monoclinic ZrPtSTe3 [No. 6] by MS-PBEl → density of electronic states g(E) within roughly 0.4 eV on either side of the Fermi level 0.238 states/eV per atom
rhombohedral WTe3Se8 [No. 166], under 4 GPa pressure by r2SCAN+SOC → density of electronic states g(E) within roughly 0.4 eV on either side of the Fermi level 0.362 states/eV per atom
FrPtO2 [Cmcm] by DFT (r2SCAN) → density of electronic states g(E) within roughly 0.4 eV on either side of the Fermi level 0.517 states/eV per atom
rock-salt SbAl [Fm-3m] by DFT-LDA → density of electronic states g(E) within roughly 0.4 eV on either side of the Fermi level 0.507 states/eV per atom
monoclinic TiVMoTe6 (titanium vanadium molybdenum telluride) [No. 8] by rVV10 → density of electronic states g(E) within roughly 0.4 eV on either side of the Fermi level 0.631 states/eV per atom, arithmetic mean of the Voigt and Reuss shear moduli 15.25 GPa, Young's modulus (Voigt–Reuss–Hill average) 40.07 GPa, highest Γ-point phonon frequency of the simulation cell 278.9 cm-1, Poisson's ratio ν_H in the Hill approximation 0.314
orthorhombic titanium aluminide [No. 51] by DFT-LDA → density of electronic states g(E) within roughly 0.4 eV on either side of the Fermi level 0.972 states/eV per atom
tetragonal NbV2In intermetallic [No. 123] by hybrid DFT (HSE06) → density of electronic states g(E) within roughly 0.4 eV on either side of the Fermi level 0.551 states/eV per atom, highest Γ-point phonon frequency of the simulation cell 294.2 cm-1, E_mix (ref. Nb3In and V3In, both P4/mmm) 71.46 meV atom⁻¹
orthorhombic CsNa2Bi intermetallic [No. 59] by LDA (VWN) → density of electronic states g(E) within roughly 0.4 eV on either side of the Fermi level 0.411 states/eV per atom
tetragonal Cr4Ir3Rh intermetallic [No. 139] by MS-PBEl → density of electronic states g(E) within roughly 0.4 eV on either side of the Fermi level 0.932 states/eV per atom
GeSn2 [P3m1] by MS-PBEl → density of electronic states g(E) within roughly 0.4 eV on either side of the Fermi level 0.135 states/eV per atom
triclinic InGa2AsNSb [No. 1] by hybrid DFT (HSE06) → density of electronic states g(E) within roughly 0.4 eV on either side of the Fermi level 0.048 states/eV per atom
AlB2-type hafnium diboride [No. 191] by DFT-LDA → density of electronic states g(E) within roughly 0.4 eV on either side of the Fermi level 0.098 states/eV per atom
monoclinic BaPtAlIn intermetallic [No. 8] by DFT-LDA (remark: doubtful) → density of electronic states g(E) within roughly 0.4 eV on either side of the Fermi level 0.612 states/eV per atom
monoclinic Ti4MoWC4 (titanium molybdenum tungsten carbide) [No. 6] by TPSS → density of electronic states g(E) within roughly 0.4 eV on either side of the Fermi level 0.424 states/eV per atom
hexagonal tungsten phosphide [No. 187] by HSE12s → density of electronic states g(E) within roughly 0.4 eV on either side of the Fermi level 0.322 states/eV per atom
rhombohedral PdGaO2 (palladium gallium oxide) [No. 166] by optB88-vdW → density of electronic states g(E) within roughly 0.4 eV on either side of the Fermi level 0.191 states/eV per atom
RhAl [R-3m] by DFT-LDA → density of electronic states g(E) within roughly 0.4 eV on either side of the Fermi level 0.344 states/eV per atom
LiInMn2Sn2 [Imma] by BEEF-vdW → density of electronic states g(E) within roughly 0.4 eV on either side of the Fermi level 0.602 states/eV per atom, highest spin moment of any atom 3.438 Bohr magnetons
SnWS4 [P1] by rVV10 → density of electronic states g(E) within roughly 0.4 eV on either side of the Fermi level 0.387 states/eV per atom
orthorhombic LaTi2Ir2 intermetallic [No. 69] by DFT (PBEsol) → density of electronic states g(E) within roughly 0.4 eV on either side of the Fermi level 0.881 states/eV per atom
monoclinic V4Cr3Fe intermetallic [No. 5] by DFT (PBEsol) → density of electronic states g(E) within roughly 0.4 eV on either side of the Fermi level 0.731 states/eV per atom, arithmetic mean of the Voigt and Reuss shear moduli 100.7 GPa, Young's modulus (Voigt–Reuss–Hill average) 265.9 GPa, highest Γ-point phonon frequency of the simulation cell 336.4 cm-1, E_mix (ref. VCr and VFe, both Imma) -31.03 meV atom⁻¹, Poisson's ratio ν_H in the Hill approximation 0.320
orthorhombic copper germanium sulfide [No. 44] by optB86b-vdW → density of electronic states g(E) within roughly 0.4 eV on either side of the Fermi level 0.135 states/eV per atom
monoclinic Ti2TaMoNb2C6 [No. 5], biaxial ε_∥ = -1.5%, (001) plane by DFT (r2SCAN) → density of electronic states g(E) within roughly 0.4 eV on either side of the Fermi level 0.317 states/eV per atom, E(ε) − E(0) 9.825 meV atom⁻¹, average in-plane normal stress (+ tensile, − compressive) -10.03 GPa
orthorhombic Mg3MnFe2Pt6 intermetallic [No. 65] by DFT (PBEsol) (remark: not the ground state; doubtful: it relaxed to a cell whose proportions differ from the given one's by over 8%) → density of electronic states g(E) within roughly 0.4 eV on either side of the Fermi level 0.585 states/eV per atom, spin polarization near the Fermi level -26.81 %, arithmetic mean of the Voigt and Reuss shear moduli 74.95 GPa, Young's modulus (Voigt–Reuss–Hill average) 195.1 GPa, highest Γ-point phonon frequency of the simulation cell 329.6 cm-1, highest spin moment of any atom 3.621 Bohr magnetons
SnPb5SiC [I-4] by hybrid DFT (HSE06) → density of electronic states g(E) within roughly 0.4 eV on either side of the Fermi level 0.180 states/eV per atom
monoclinic Nb2CoIr3 intermetallic [No. 12] by DFT (r2SCAN) → density of electronic states g(E) within roughly 0.4 eV on either side of the Fermi level 1.037 states/eV per atom, spin polarization near the Fermi level -9.30 %, highest spin moment of any atom 1.651 Bohr magnetons
monoclinic Zr3TiSi4 (zirconium titanium silicide) [No. 8] by DFT (r2SCAN) → density of electronic states g(E) within roughly 0.4 eV on either side of the Fermi level 0.362 states/eV per atom, highest Γ-point phonon frequency of the simulation cell 431.8 cm-1, E_mix (ref. ZrSi and TiSi, both Cmcm) 31.40 meV atom⁻¹
MgMo2O4 [Fd-3m], at 6 GPa by DFT (r2SCAN) → density of electronic states g(E) within roughly 0.4 eV on either side of the Fermi level 0.450 states/eV per atom
orthorhombic Ta3Nb3S4 (tantalum niobium sulfide) [No. 38] by r2SCAN+rVV10+SOC (remark: doubtful) → density of electronic states g(E) within roughly 0.4 eV on either side of the Fermi level 0.465 states/eV per atom
orthorhombic LaPdIn2 intermetallic [No. 63] by DFT (r2SCAN) → density of electronic states g(E) within roughly 0.4 eV on either side of the Fermi level 0.557 states/eV per atom, highest Γ-point phonon frequency of the simulation cell 152.1 cm-1
tetragonal Mg4Nb2PdAu5 intermetallic [No. 139] by DFT (PBEsol) → density of electronic states g(E) within roughly 0.4 eV on either side of the Fermi level 0.473 states/eV per atom, arithmetic mean of the Voigt and Reuss shear moduli 48.30 GPa, Young's modulus (Voigt–Reuss–Hill average) 128.1 GPa, highest Γ-point phonon frequency of the simulation cell 308.1 cm-1, E_mix (ref. Mg2NbPd3 and Mg2NbAu3, both P4/mmm) 1.291 meV atom⁻¹, Poisson's ratio ν_H in the Hill approximation 0.326
cubic TaNiCo4 intermetallic [No. 216] by DFT-LDA → density of electronic states g(E) within roughly 0.4 eV on either side of the Fermi level 1.587 states/eV per atom, spin polarization near the Fermi level -47.83 %, highest spin moment of any atom 0.879 Bohr magnetons